DFT results

Compound & Symmetry & System & Functional & Remark & Formation energy with Fermi level in mid gap [eV] \\
\hline
Wadsley–Roth Nb$_{9}$O$_{25}$P & I$\bar{4}$ & Cl$_\text{O}$ defect, Wyckoff position 8g (0.18, 0.78, 0.02), chemical potential limit giving the lowest defect formation energy & r2SCAN with HSE06 band edges & further charges may be stable; By its imaginary polar vibration the perfect crystal would distort at 0 K, and these numbers are for the undistorted form & -0.42 \\
B$_{5}$Lu$_{3}$O$_{12}$ & Pmna & Mg$_\text{Lu}$ defect, Wyckoff position 8i (0.14, 0.0, 0.31), at the chemical potential limit that most favours the defect & r2SCAN with HSE06 band edges & further charges may be stable & -0.76 \\
Rb2Li2SiO4 & P-1 & Li on Rb's site, site 2i at 0.29 0.73 0.02, in the growth that favours it most & r2SCAN with HSE06 band edges & - & 0.83 \\
MgO$_{5}$Sn$_{2}$ & Cmcm & Ce$_\text{Mg}$ defect, growth conditions giving the lowest defect formation energy & r2SCAN with HSE06 band edges & further charges may be stable & -0.30 \\
Ba2Zr7O16 & R-3 & interstitial Zr, in the growth that favours it most & r2SCAN with HSE06 band edges & further charges may be stable & -1.56 \\
Ca2Ge7O16 & P-4b2 & Al on Ge's site, site 4g at 0.37 0.87 0, in the growth that favours it most & r2SCAN with HSE06 band edges & - & 0.95 \\
Nb$_{2}$O$_{14}$S$_{3}$ & Pna2$_{1}$ & Ni$_\text{Nb}$ defect, under growth conditions most conducive to the defect, on the 4a site at (0.12, 0.62, 0.05) & r2SCAN with HSE06 band edges & - & 3.58 \\
ordered Ga$_{0.5}$Al$_{0.5}$Sb & P$\bar{4}$m2 & Sb$_\text{Ga}$ defect, growth conditions giving the lowest defect formation energy & r2SCAN+rVV10 with HSE06 band edges & - & 1.32 \\
HfO$_{8}$W$_{2}$ & P2$_{1}$3 & Al$_\text{Hf}$ defect, growth conditions giving the lowest defect formation energy & r2SCAN with HSE06 band edges & further charges may be stable & 1.05 \\
GaInO$_{4}$Zn & R3m & W$_\text{In}$ defect, growth conditions giving the lowest defect formation energy & r2SCAN with HSE06 band edges & further charges may be stable & -1.60 \\
chalcopyrite BCuSe$_{2}$ & - & B$_\text{i}$ defect, growth conditions giving the lowest defect formation energy & r2SCAN with HSE06 band edges & further charges may be stable & 3.22 \\
Sr2GaTaO6 & I4/m & Ho on Sr's site, in the growth that favours it most & r2SCAN with HSE06 band edges & further charges may be stable & 0.46 \\
bixbyite In$_{2}$O$_{3}$ & Ia$\bar{3}$ & Pm$_\text{In}$ defect, 24d site (0.28, 0, 0.25), growth conditions most favorable to the defect & r2SCAN with HSE06 band edges & further charges may be stable & 0.72 \\
zircon-type BiO$_{4}$V & - & vanadium self-interstitial, growth conditions giving the lowest defect formation energy & r2SCAN with HSE06 band edges & further charges may be stable & -0.14 \\
CaHfTi2O7 & P-1 & Hf on Ti's site, site 2i at 0.08 0.48 0.25, in the growth that favours it most & r2SCAN with HSE06 band edges & further charges may be stable & 0.43 \\
Ag2BeSiS4 & I-4 & Mn on Be's site, in the growth that favours it most & r2SCAN with HSE06 band edges & further charges may be stable & 0.12 \\
hexagonal BMg$_{3}$N$_{3}$ & - & O$_\text{N}$ defect, 2c (1/3, 2/3, 0.25), at the chemical potentials most favorable to the defect & r2SCAN with HSE06 band edges & - & -0.37 \\
BaTe & P6$_{3}$/mmc & Sr$_\text{Ba}$ defect, growth conditions giving the lowest defect formation energy & r2SCAN+rVV10 with HSE06 band edges & - & 0.24 \\
baddeleyite-type TiO2 & P21/c & F on O's site, site 4e at 0.44 0.18 0.65, in the growth that favours it most & r2SCAN with HSE06 band edges & further charges may be stable & -0.84 \\
Ba$_{4}$Ga$_{2}$O$_{7}$ & P2$_{1}$/c & Cl$_\text{O}$ defect, crystallographic site 4e at (0.01, 0.66, 0.18), synthesis conditions most favoring the defect & r2SCAN with HSE06 band edges & - & 0.75 \\
HMgN & P6/m & Mn$_\text{Mg}$ defect, 6j site, fractional coordinates 0.07, 0.43, 0, in equilibrium with the competing phases the host would decompose into & r2SCAN with HSE06 band edges & - & 1.10 \\
ordered CdTe$_{0.25}$Se$_{0.75}$ & P$\bar{4}$3m & V$_\text{Cd}$ defect, growth conditions giving the lowest defect formation energy & r2SCAN+rVV10 with HSE06 band edges & further charges may be stable & 1.93 \\
O$_{6}$Sc$_{2}$Sr$_{3}$ & I4/mmm & Sc$_\text{i}$ defect, growth conditions giving the lowest defect formation energy & r2SCAN with HSE06 band edges & further charges may be stable & -0.90 \\
K$_{2}$AlF$_{5}$·H$_{2}$O & Cmcm & Ba$_\text{K}$ defect, growth conditions giving the lowest defect formation energy & r2SCAN with HSE06 band edges & - & 0.61 \\
CsMo$_{2}$O$_{8}$Sc & P$\bar{3}$m1 & Ba$_\text{Cs}$ defect, growth conditions giving the lowest defect formation energy & r2SCAN with HSE06 band edges & further charges may be stable & -0.11 \\
BaHf2O5 & C2/m & interstitial Ba, in the growth that favours it most & r2SCAN with HSE06 band edges & further charges may be stable & 0.45 \\
AgNb$_{3}$O$_{8}$ & Ibam & Co$_\text{Nb}$ defect, 8j site, fractional coordinates 0.24, 0.23, 0, in equilibrium with the competing phases the host would decompose into & r2SCAN with HSE06 band edges & further charges may be stable & 1.68 \\
In$_{6}$O$_{12}$W & R$\bar{3}$ & Nb$_\text{W}$ defect, growth conditions giving the lowest defect formation energy & r2SCAN with HSE06 band edges & - & 1.35 \\
Ca$_{3}$O$_{6}$W & P2$_{1}$/c & Cl$_\text{O}$ defect, crystallographic site 4e at (0.26, 0.73, 0.43), synthesis conditions most favoring the defect & r2SCAN with HSE06 band edges & further charges may be stable & 0.26 \\
ordered Hg$_{0.5}$Zn$_{0.5}$Te & P$\bar{4}$m2 & Hg$_\text{i}$ defect, growth conditions giving the lowest defect formation energy & r2SCAN+rVV10 with HSE06 band edges & further charges may be stable & 1.51 \\
AlCu$_{2}$GaSe$_{4}$ & I$\bar{4}$2m & Mn$_\text{Cu}$ defect, growth conditions giving the lowest defect formation energy & r2SCAN with HSE06 band edges & further charges may be stable & 0.47 \\
wurtzite-derived Mg2SbN3 & Cmc21 & W on Sb's site, in equilibrium with the phases into which the crystal would decompose & r2SCAN with HSE06 band edges & further charges may be stable & 0.49 \\